crystal	case	theory	remark	result
bare bixbyite In2O3(111)	N atom (bonded to 2 C and Hf; one of 2 alike) of intact adsorbed Hf(NEtMe)4, coverage 0.56 per nm²	HSE06 ΔSCF on r²SCAN+rVV10 geometries	not checked against measurements	core-level N 1s binding-energy shift (relative to N bonded to 2 C and Hf in gaseous Hf(NEtMe)4) -0.09 eV
Si3N4 on polar Al0.25Ga0.75N surfaces	N atom (bonded to 3 Si at 1.65 to 2.01 Å; 1.6 Å from the defect's centre; 3.7 Å into the amorphous Si3N4 from the interface at the N face (000-1) of Al0.25Ga0.75N) at an N vacancy (charge +1; 2.3 Å into the amorphous Si3N4 from the interface at the N face (000-1) of Al0.25Ga0.75N) in a stack	r²SCAN ΔSCF on HSE06 geometries	atoms' shifts narrowly missed their lab check; one small model of the interface; includes a wider rearrangement of the stack; a bond of the stack has broken; a lower structure may be missing	core-level N 1s binding-energy shift (relative to the same atom without the defect) 0.30 eV
clean Cu(111) surface	N atom (bonded to 2 C and Si) of intact adsorbed (di-sec-butylamino)silane, coverage 1.14 per nm²	RPBE ΔSCF on r²SCAN+rVV10 geometries	not checked against measurements	core-level N 1s binding-energy shift (relative to N bonded to 2 C and Si in gaseous SiH3(NsBu2), after adding the adsorbate-free surface's work function) -0.75 eV
Si3N4-on-silicon system with (001) substrate orientation	N atom (bonded to 3 Si at 1.74 to 1.80 Å; 3.4 Å from the defect's centre; 2.5 Å into the amorphous Si3N4 from the interface) at an N vacancy (charge -1; 3.2 Å into the amorphous Si3N4 from the interface) in a stack	HSE06 ΔSCF	atoms' shifts narrowly missed their lab check; one small model of the interface	core-level N 1s binding-energy shift (relative to the mean line inside the amorphous Si3N4 without the defect) -1.08 eV
bare Si(100), with buckled dimers (p(2×2))	N atom (in C4H12NSi; bonded to 2 C and Si, and to Si of the surface) of reacted SiH2(NEt2)2 (split into C4H12NSi (on Si) and C4H10N (on Si)), coverage 0.42 per nm²	r²SCAN ΔSCF on r²SCAN+rVV10 geometries	not checked against measurements; other products may be lower	core-level N 1s binding-energy shift (relative to N bonded to 2 C and Si in gaseous SiH2(NEt2)2) 1.58 eV; initial-state part of the N 1s shift (relative to N bonded to 2 C and Si in gaseous SiH2(NEt2)2) 3.67 eV; final-state (screening) part of the N 1s shift (relative to N bonded to 2 C and Si in gaseous SiH2(NEt2)2) -2.09 eV
chlorinated α-Al2O3(0001), with 5.1 terminal Cl and 5.1 bridging OH per nm²	N atom (in C6H18N3Zr; bonded to 2 C and Zr, and to Al of the surface) of the adsorbed product of the step O-H* + Zr(NMe2)4 → O-Zr(NMe2)3* + HNMe2, coverage 0.73 per nm²	r²SCAN ΔSCF on r²SCAN+rVV10 geometries	not checked against measurements; the product may have lower forms	core-level N 1s binding-energy shift (relative to N bonded to 2 C and Zr in gaseous Zr(NMe2)4) 2.97 eV; initial-state part of the N 1s shift (relative to N bonded to 2 C and Zr in gaseous Zr(NMe2)4) 3.65 eV; final-state (screening) part of the N 1s shift (relative to N bonded to 2 C and Zr in gaseous Zr(NMe2)4) -0.68 eV
α-cristobalite SiO2(101) surface with 4.9 single silanol groups per nm²	N atom (in C11H24N3Zr; bonded to H, 2 C and Zr; donating an H bond to O) of reacted ZrCp(NMe2)3 (turned into C11H24N3Zr (with H from the slab, on O)), coverage 0.61 per nm²	HSE06 ΔSCF on r²SCAN+rVV10 geometries	not checked against measurements; other products may be lower	core-level N 1s binding-energy shift (relative to N bonded to 2 C and Zr in gaseous ZrCp(NMe2)3, a mean over 3 such atoms) 2.62 eV
Si4O5N2-on-silicon system with (001) substrate orientation	N atom (bonded to 3 Si at 1.74 to 1.75 Å; 2.8 Å from the defect's centre; 1.4 Å into the amorphous Si4O5N2 from the interface) at a Si dangling bond (backed by three Si, a centre of the Pb family) with N in place of the Si (charge 0; 0.8 Å into the Si from the interface) in a stack	HSE06 ΔSCF	atoms' shifts narrowly missed their lab check; one small model of the interface	core-level N 1s binding-energy shift (relative to the same atom without the defect) 0.24 eV
hydroxylated β-Ga2O3(010), with 5.8 terminal OH and 5.8 bridging OH per nm²	N atom (in C6H18N3Zr; bonded to 2 C and Zr; one of 2 alike) of the adsorbed product of the step O-H* + Zr(NMe2)4 → O-Zr(NMe2)3* + HNMe2, coverage 0.73 per nm²	r²SCAN ΔSCF on r²SCAN+rVV10 geometries	not checked against measurements; the product may have lower forms	core-level N 1s binding-energy shift (relative to N bonded to 2 C and Zr in gaseous Zr(NMe2)4) -0.76 eV; initial-state part of the N 1s shift (relative to N bonded to 2 C and Zr in gaseous Zr(NMe2)4) 0.06 eV; final-state (screening) part of the N 1s shift (relative to N bonded to 2 C and Zr in gaseous Zr(NMe2)4) -0.82 eV
Si3N4 on polar GaN surfaces	N atom (bonded to 3 Si at 1.70 to 1.78 Å; 1.8 Å from the defect's centre; 3.7 Å into the amorphous Si3N4 from the interface at the N face (000-1) of GaN) at a Si dangling bond (backed by three N) (charge 0; spin moment 1 μB; 5.1 Å into the amorphous Si3N4 from the interface at the N face (000-1) of GaN) in a stack	HSE06 ΔSCF	atoms' shifts narrowly missed their lab check; one small model of the interface; the mean of any spin-split line; includes this model's interface dipole	core-level N 1s binding-energy shift (relative to the mean line inside the GaN without the defect) -0.05 eV
GaN(10-10) fully covered with Ga-OH and N-H groups (one OH per top Ga, one H per top N)	N atom (in C8H25HfN4; bonded to 2 C and Hf; one of 3 alike) of reacted Hf(NMe2)4 (split into C6H18HfN3 (on O) and C2H7N (with H from the slab, with no bond to the surface)), coverage 1.01 per nm²	HSE06 ΔSCF on r²SCAN+rVV10 geometries	not checked against measurements; other products may be lower	core-level N 1s binding-energy shift (relative to N bonded to 2 C and Hf in gaseous Hf(NMe2)4) -1.37 eV
bare AlN(10-10)	N atom (bonded to 2 C and Hf) of intact adsorbed Hf(NEtMe)4, coverage 0.59 per nm²	r²SCAN ΔSCF on r²SCAN+rVV10 geometries	not checked against measurements; partly dissociated, with a bond stretched by over 18%; at best metastable, as a reacted form is lower	core-level N 1s binding-energy shift (relative to N bonded to 2 C and Hf in gaseous Hf(NEtMe)4) 0.22 eV; initial-state part of the N 1s shift (relative to N bonded to 2 C and Hf in gaseous Hf(NEtMe)4) 1.20 eV; final-state (screening) part of the N 1s shift (relative to N bonded to 2 C and Hf in gaseous Hf(NEtMe)4) -0.98 eV
fully strained Al0.25Ga0.75N on (0001) GaN	N atom (bonded to 1 Al at 1.90 Å and 3 Ga at 1.94 to 1.98 Å; 3.2 Å from the defect's centre; 1.0 Å into the Al0.25Ga0.75N from the interface at the Ga face (0001) of GaN) at an N vacancy (charge +1; 1.0 Å into the Al0.25Ga0.75N from the interface at the Ga face (0001) of GaN) in a stack	r²SCAN ΔSCF on HSE06 geometries	atoms' shifts narrowly missed their lab check; one small model of the interface; the alloy is an ordered stand-in	core-level N 1s binding-energy shift (relative to the same atom without the defect) 0.39 eV
hydroxylated monoclinic HfO2(-111) surface (2.3 terminal OH/nm², 2.3 bridging OH/nm²)	N atom (in C4H12N2Sb; bonded to 2 C and Sb, and to Hf of the surface; one of 2 alike) of the adsorbed product of the step O-H* + Sb(NMe2)3 → O-Sb(NMe2)2* + HNMe2, coverage 0.76 per nm²	PBEsol ΔSCF on r²SCAN+rVV10 geometries	not checked against measurements; the product may have lower forms; less sure, as electrons probably drifted into a level that the hole pulls down	core-level N 1s binding-energy shift (relative to N bonded to 2 C and Sb in gaseous Sb(NMe2)3) 0.50 eV
β-Si3N4(0001) slab terminated by 6.0 NH2 and 6.0 NH per square nanometer of surface	N atom (in a molecule with no bond to the surface; bonded to 2 C and Hf; one of 3 alike) of intact adsorbed HfCp(NMe2)3, coverage 0.67 per nm²	r²SCAN ΔSCF on r²SCAN+rVV10 geometries	not checked against measurements	core-level N 1s binding-energy shift (relative to N bonded to 2 C and Hf in gaseous HfCp(NMe2)3, a mean over 3 such atoms) -0.69 eV; initial-state part of the N 1s shift (relative to N bonded to 2 C and Hf in gaseous HfCp(NMe2)3, a mean over 3 such atoms) 0.01 eV; final-state (screening) part of the N 1s shift (relative to N bonded to 2 C and Hf in gaseous HfCp(NMe2)3, a mean over 3 such atoms) -0.70 eV
pristine GaAs (110) facet	N atom (in C6H18N3Ti; bonded to 2 C and Ti; one of 2 alike) of the adsorbed product of the step Ti(NMe2)4 → Ti(NMe2)3* + NMe2*, coverage 0.74 per nm²	HSE06 ΔSCF on r²SCAN+rVV10 geometries	not checked against measurements; the product may have lower forms; less sure, as electrons probably drifted into a level that the hole pulls down	core-level N 1s binding-energy shift (relative to N bonded to 2 C and Ti in gaseous Ti(NMe2)4) 0.62 eV